Simulation summary

crystal & space group & functional & remark & mixing energy relative to Ti2NbNi and Ti2MoNi in the P4/mmm structure [meV/atom] \\
\hline
Ti6NbMo2Ni3 & Cmmm, No. 65 & DFT (LDA) & doubtful: it includes the strain energy of another functional's geometry & 6.500 \\